Simulation summary

Task: estimate the DFT-HSE06 result for the C(i)-C(i) complex in Si (charge -1, spin 1/2, about Cs symmetry, nucleus: Si with 2 C at 1.78 to 1.86 Å and 3 Si at 2.32 to 2.48 Å, 1.86 Å from the atom with the most spin, mean of 2 alike).
Answer: net spin on the atom (in its Voronoi cell) 0.012 electrons, net s spin on the atom (in its PAW sphere) -0.003 electrons, net p spin on the atom (in its PAW sphere) -0.011 electrons and net d spin on the atom (in its PAW sphere) 0.012 electrons

Q: What does r²SCAN-D4//ωB97X-D3(BJ) give for the splitting of a free HfF(OH)2 molecule into neutral Hf(OH)2 and F fragments (remark: not checked against measurements)?
A: The bond dissociation energy at 0 K is 7.19 eV.

Task: estimate the r²SCAN on HSE06 geometries result for the point defect C(i) in 4H-SiC in #186 (4H polytype, charge -1, spin 1/2, about Cs symmetry, nucleus: C with 4 Si at 1.85 to 1.89 Å, 2.8 Å from the atom with the most spin, mean of 2 alike).
Answer: net spin on the atom (in its Voronoi cell) 0.019 electrons

Task: estimate the RPBE ΔSCF on r²SCAN+rVV10 geometries result for a surface W atom (bonded to 10 W, and to C of the adsorbate; level with the adsorbate-free surface's top heavy atom; one of 2 alike) beside the adsorbed product of the step Ru(dmbd)(CO)3 → Ru(dmbd)(CO)2* + CO* (dmbd = 2,3-dimethylbutadiene) on bare W(110) surface (θ = 0.88 nm⁻²) (remark: its lab check passed, but had no case like this; the product may have lower forms).
Answer: core-level W 4f7/2 binding energy (from the Fermi level, calibrated to one measured line) 30.99 eV and core-level W 4f7/2 binding-energy shift (relative to the substrate's own line) -0.40 eV

Task: estimate the optB88-vdW//rev-vdW-DF2 result for Cl loss from MoO2Cl2* to give MoO2Cl* and Cl* on the Si-terminated (112) facet of tetragonal-phase MoSi2 already carrying 12.1 O adatoms per nm² (periodic surface cell of 1.24 square nanometres) (remark: the same calculation in rev-vdW-DF2 missed its lab check on clean surfaces' barriers; the layer has a lower arrangement that the search missed; the saddle has no imaginary mode on a rigid slab; the surface itself rearranges; the layer rearranges into a higher form than its reference, and a lower one may exist; may include a further rebuilding of the surface; DFT didn't follow the whole path; it binds differently on the clean surface).
Answer: energy of the transition state less that on the clean surface, both relative to the gas 3.98 eV

Task: estimate the HSE06 on r²SCAN geometries result for a Ga atom (neighbours O at 1.80, 1.82 and 1.83 Å; nearest metal Ga at 3.06 Å; 1.78 Å from the defect) at an O vacancy (charge +1; the missing O was bonded to 3 Ga; nearest metals Ga at 1.8 Å, Ga at 2.0 Å, Ga at 2.1 Å, Zn at 3.3 Å and Zn at 3.6 Å) in amorphous Ga-Zn mixed oxide with a molar Ga-to-Zn ratio of 1:1 (remark: a learned potential made the glass; this form is never the stable one in HSE06).
Answer: net s spin on the atom (in its PAW sphere) 0.012 electrons, net p spin on the atom (in its PAW sphere) 0.028 electrons and net d spin on the atom (in its PAW sphere) 0.014 electrons

Q: What does harmonic transition-state theory on rev-vdW-DF2 give for B–O bond scission of BO* to B* + O* over the Al/Sc termination of Al3Sc(111) (remark: this method missed its lab check on barriers; the surface itself rearranges; an adsorbed atom has sunk below the surface; the saddle has no imaginary mode on a rigid slab)?
A: The log10 of the backward rate constant in s⁻¹ (300 °C, per site at unit coverages) is 1.1.

Q: What does HSE06-D3(BJ)//r²SCAN+rVV10 give for the etch step (*O)Si(OH)3 + HCOOH(g) → *OH + Si(OCHO)(OH)3(g) (HCOOH breaking the last Si-O back bond; once the site has reacted with 2 H2O) on α-cristobalite SiO2(101) with 4.9 single silanols per nm² (1.63 nm² cell) (remark: not checked against measurements)?
A: The adsorption energy before reaction (negative if bound) is -0.87 eV, the reaction energy (from the separated reactants to the separated products) is 0.90 eV, the reaction energy (from the separated reactants to the separated products, at the best site found) is 0.80 eV, the reaction energy (from the separated reactants to the adsorbed products, before desorption) is -0.31 eV and the desorption energy of the gaseous product is 1.22 eV.

Q: What does transition-state theory on HSE06-D3(BJ)//r²SCAN+rVV10 give for the reaction Mo(CO)5* + H2 → Mo(CO)4(H2)* + CO on amorphous Si3N4 with 4.3 NH2 and 4.3 NH per nm², carrying the product of Mo(CO)6 → Mo(CO)5* + CO (1.16 nm² cell, gas at 10 Pa) (remark: not checked against measurements; its edge-sharing tetrahedra may be unusually reactive; one patch of a glass that a learned potential made; the ligand could probably leave far faster unaided; the slab has a lower form)?
A: The log10 of the net rate per site in s⁻¹, ignoring competing reactions (150 °C) is -9.6, the log10 of the net rate per site in s⁻¹, ignoring competing reactions (250 °C) is -6.6, the log10 of the net rate per site in s⁻¹, ignoring competing reactions (350 °C) is -4.6 and the log10 of the net rate per site in s⁻¹, ignoring competing reactions (450 °C) is -3.1.

Task: estimate the HSE06 on r²SCAN geometries result for a Zn atom (neighbours O at 1.89, 1.97 and 2.07 Å; H at 1.62 Å; nearest metal Zn at 2.62 Å; 1.62 Å from the defect) at an O vacancy holding two H (charge 0; as two H on metals; the missing O was bonded to 2 In, 1 Ga and 1 Zn; nearest metals In at 2.1 Å, In at 2.1 Å, Ga at 2.3 Å, Zn at 2.8 Å and Ga at 3.3 Å) in amorphous oxide with a metal composition of In:Ga:Zn = 3:1:2 (remark: such values missed their lab check; a learned potential made the glass; includes a lasting rearrangement of the glass).
Answer: quadrupole coupling C_Q of ⁶⁷Zn 36.4 MHz and field-gradient asymmetry η 0.24

Q: What does B2GP-PLYP-D3(BJ)//ωB97X-D3(BJ) give for the gas-phase dissociative electron attachment e⁻ + GaCl3(PMe3) → GaCl2(PMe3) + Cl⁻ (remark: not checked against measurements)?
A: The thermochemical threshold energy at 0 K is 1.00 eV.

Q: What does LDA on r²SCAN+rVV10 geometries give for a free-standing rock-salt (Fm-3m) MgO(210) slab with 14 cation layers (zero adsorbate coverage) (remark: not checked against measurements)?
A: The surface energy (mean of both faces) is 1.94 J/m2, the energy relative to the bulk rock salt (Fm-3m) phase is 339.0 meV per cation and the magnitude of the difference between its faces' vacuum levels is 0.00 eV.

Task: estimate the DD-RSH-CAM result for the point defect Ta(i) in c-BN (remark: a lower state may be missing; not converged with the cell's size; spin-orbit coupling matters here, and is left out; less sure for a partly filled d or f shell; the guest may have taken a host atom's site; this method missed its lab check).
Answer: transition level above valence band (+3/+1) 2.31 eV, transition level below conduction band (+3/+1) 4.23 eV, transition level above valence band (+1/-1) 4.55 eV and transition level below conduction band (+1/-1) 1.99 eV

Q: What does HSE06 on r²SCAN+rVV10 geometries give for sphalerite-type GaN with Nd occupying 4.17% of the cation sublattice (fully relaxed, single Ga46Nd2N48 SQS) (remark: not checked against measurements; 4f levels left out)?
A: The highest filled level relative to the wurtzite phase's (aligned at the anions) is 0.00 eV and the lowest empty level relative to the wurtzite phase's (aligned at the anions) is -0.17 eV.

Q: What does optB88-vdW//rev-vdW-DF2 give for the reaction SiCl2I* → SiClI* + Cl* on Si-terminated Mo3Si(110) (remark: the same calculation in rev-vdW-DF2 missed its lab check)?
A: The activation barrier from the adsorbed reactant is 0.34 eV.

Task: estimate the DFT-r2SCAN result for the N(O)-H(i) complex in ferroelectric orthorhombic HfO2 (charge 0, at a 3-fold site of O, C1 symmetry, local vibrational mode: the highest of 3, mainly a stretch of N-H).
Answer: anharmonic fundamental wavenumber (along this mode alone) 3292 cm-1, anharmonic first-overtone wavenumber 6441 cm-1, anharmonic fundamental wavenumber (with D in place of H) 2426 cm-1, anharmonic H/D wavenumber ratio 1.357 and anharmonic change of the wavenumber (from the harmonic one) -4.1 %

Q: What does RPBE give for B impurity at the hcp Ru (11-23)[1-100] symmetric tilt GB (1.21 at/nm² of solute) (remark: the same calculation in r2SCAN missed its lab check)?
A: The segregation energy from its most stable site in bulk Ru (negative if bound) (most stable site) is -1.94 eV.

Q: What does r²SCAN on HSE06 geometries give for the point defect Co(In) in bixbyite In2O3 (charge +1, spin 1/2, on the In site with 6 O at a mean 2.18 Å, about S6 symmetry, nucleus: O with 1 Co at 1.94 Å and 3 In at 2.22 to 2.27 Å, 1.94 Å from the atom with the most spin, mean of 6 alike)?
A: The quadrupole coupling eQVzz/h of ¹⁷O is -5.35 MHz and the net spin on the atom (in its Voronoi cell) is -0.013 electrons.

Task: estimate the PBE0-D3(BJ)//ωB97X-D3(BJ) result for the bimolecular oxidative-addition reaction between Rh(CH2CHCH2)(CO)2(g) and SiH2Cl2(g) producing RhH(CH2CHCH2)(SiHCl2)(CO)2(g) (remark: the same calculation in ωB97M-V missed its lab check on activation energies; part of the path wasn't followed, so the barrier may be higher; a lower saddle may exist).
Answer: activation enthalpy at 298 K (from separated reactants, singlet path) -4.6 kJ/mol

Q: What does PBEsol on r²SCAN+rVV10 geometries give for an unsupported 6-cation-layer Hf0.5Zr0.5O2 (100) slab cleaved from the monoclinic P21/c phase (clean slab, biaxial strain ε = -3%, Hf planes alternating with Zr planes) (remark: not checked against measurements)?
A: The surface energy (mean of both faces, relative to the equally strained crystal) is 1.79 J/m2, the energy relative to the bulk monoclinic (P21/c) phase without strain is 552.9 meV per cation, the energy of the equally strained crystal that it was cut from relative to the bulk monoclinic (P21/c) phase without strain is 71.5 meV per cation and the magnitude of the difference between its faces' vacuum levels is 0.00 eV.

Task: estimate the DD-RSH-CAM result for the point defect K(Si) in Si2ON2 in #36.
Answer: zero phonon line (electron capture at charge -1) 4.40 eV, relaxation energy (electron capture at charge -1) 1.22 eV, mean phonon energy (electron capture at charge -1) 93 meV, classical barrier to nonradiative capture (electron capture at charge -1) 2.07 eV, emission peak if radiative (electron capture at charge -1) 3.18 eV and emission width at 300 K (electron capture at charge -1) 0.81 eV

Q: What does r²SCAN on HSE06 geometries give for the Sn(In)-Zn(Ga) complex in ZnGaInO4 in #10 (Ga and Zn ordered in rows, charge +1, spin 1/2, on the In site with 6 O at a mean 2.19 Å, about Cs symmetry, nucleus: In with 6 O at 2.15 to 2.25 Å, 3.14 Å from the atom with the most spin)?
A: The quadrupole coupling eQVzz/h of ¹¹⁵In is 184 MHz and the net spin on the atom (in its Voronoi cell) is -0.002 electrons.

Q: What does scalar-relativistic r²SCAN give for an isolated neutral Ta–Bi atom pair (lowest electronic state found, unrestricted calculation)?
A: The expectation value of S² (0.45 Å apart) is 2.01, the expectation value of S² (0.5 Å apart) is 0.00, the expectation value of S² (0.6 Å apart) is 0.00, the expectation value of S² (0.7 Å apart) is 0.00, the expectation value of S² (0.8 Å apart) is 0.00 and the expectation value of S² (0.9 Å apart) is 0.00.

Task: estimate the DFT-r2SCAN result for a Zn atom (bonded to 4 O; 3.03 Å from the defect) at an O vacancy (charge +2; the missing O was bonded to 4 Zn; nearest metals Zn at 1.7 Å, Zn at 2.1 Å, Zn at 2.9 Å, Zn at 2.9 Å and Zn at 3.0 Å) in amorphous In-Zn mixed oxide with a molar In-to-Zn ratio of 1:5 (remark: not checked against measurements; a learned potential made the glass; without the cell's charged background, about 0.2 eV higher per unit of positive charge; with the core hole its sign may differ).
Answer: initial-state Zn 1s binding-energy shift (relative to its element's mean in the defect-free film) -0.34 eV and initial-state Zn 1s binding-energy shift (relative to the same atom without the defect) -0.01 eV